At the revTPSS level, Si2SO3 [No. 5] shows a SiS2–SiO2 mixing energy (I-42d endmembers as reference) of 60.10 meV/atom.